Simulation summary

amorphous Si68Al26Ti6 oxynitride with 9% N
functional: DFT (r2SCAN)
remark: a learned potential made the glass
formation energy: -2.758 eV/atom

Hf–La–O–N glass (26.4 at.% Hf, 14.2 at.% La, 29.7 at.% O and 29.7 at.% N)
functional: r²SCAN with HSE06's shift
remark: a learned potential made the glass
computed optical gap E<sub>opt</sub> from Tauc extrapolation: 3.18 eV
index of refraction at 633 nm: 2.422

Hf<sub>16.7</sub>Al<sub>8.7</sub>La<sub>8.7</sub>Ti<sub>2.2</sub>O<sub>63.8</sub> glass
functional: r²SCAN+rVV10
remark: a learned potential made the glass
density ρ: 7.101 g/cm³
Young's modulus of elasticity: 129 GPa
average cation CN: 6.11
average bond length: 2.161 Å
formation energy: -3.62 eV/atom

GeAsTeSe glass (atomic ratio Ge:As:Te:Se = 24:16:30:30)
functional: r²SCAN with HSE06's shift
remark: a learned potential made the glass
index of refraction at 1550 nm: 3.491

GeAsSeS glass (atomic ratio Ge:As:Se:S = 27:23:44:6)
functional: r²SCAN with HSE06's shift
remark: a learned potential made the glass
index of refraction at 1550 nm: 2.857

GeAsTeSe glass (atomic ratio Ge:As:Te:Se = 22:23:42:13)
functional: DFT (r2SCAN)
remark: a learned potential made the glass
static dielectric constant ε<sub>0</sub>: 19.7

Hf<sub>18.2</sub>La<sub>13.8</sub>Al<sub>4.4</sub>O<sub>63.6</sub> glass
functional: r²SCAN with HSE06's shift
remark: a learned potential made the glass
computed optical gap E<sub>opt</sub> from Tauc extrapolation: 5.49 eV
index of refraction at 633 nm: 2.031

amorphous Ta51Zr28Bi21 oxide
functional: r²SCAN with HSE06's shift
remark: a learned potential made the glass
computed optical gap E<sub>opt</sub> from Tauc extrapolation: 4.39 eV
index of refraction at 633 nm: 2.188

AsTeSe glass (atomic ratio As:Te:Se = 32:42:26)
functional: r²SCAN+rVV10
remark: a learned potential made the glass
density ρ: 5.092 g/cm³
Young's modulus of elasticity: 16.7 GPa
mean number of nearest neighbours: 2.38
average bond length: 2.591 Å
formation energy: 0.0576 eV/atom

GaGeAsTeSe glass (atomic ratio Ga:Ge:As:Te:Se = 11:11:12:31.7:34.3)
functional: r²SCAN+D3
remark: a learned potential made the glass
computed electronic band gap ignoring tail states: 1.30 eV

CoFeB glass (atomic ratio Co:Fe:B = 54:20:26)
functional: DFT (r2SCAN)
remark: a learned potential made the glass
density ρ: 7.933 g/cm³
mean number of nearest neighbours: 12.1
average bond length: 2.390 Å
formation energy: -0.0174 eV/atom

AsSe glass (atomic ratio As:Se = 35:65)
functional: r²SCAN+rVV10
remark: a learned potential made the glass
density ρ: 4.416 g/cm³
Young's modulus of elasticity: 15.2 GPa
mean number of nearest neighbours: 2.36
average bond length: 2.420 Å
formation energy: -0.0276 eV/atom

amorphous As38Ge26Se36
functional: r²SCAN with HSE06's shift
remark: a learned potential made the glass
index of refraction at 1550 nm: 3.245

amorphous Zn38Ti5Te57 oxide
functional: r²SCAN with HSE06's shift
remark: a learned potential made the glass
computed optical gap E<sub>opt</sub> from Tauc extrapolation: 3.83 eV
index of refraction at 633 nm: 2.103

amorphous Ti59La36Hf5 oxide
functional: DFT (r2SCAN)
remark: a learned potential made the glass
static dielectric constant ε<sub>0</sub>: 26.6

Zr–La–O–N glass (28.3 at.% Zr, 7.5 at.% La, 57.2 at.% O and 7.1 at.% N)
functional: DFT (r2SCAN)
remark: a learned potential made the glass
static dielectric constant ε<sub>0</sub>: 24.8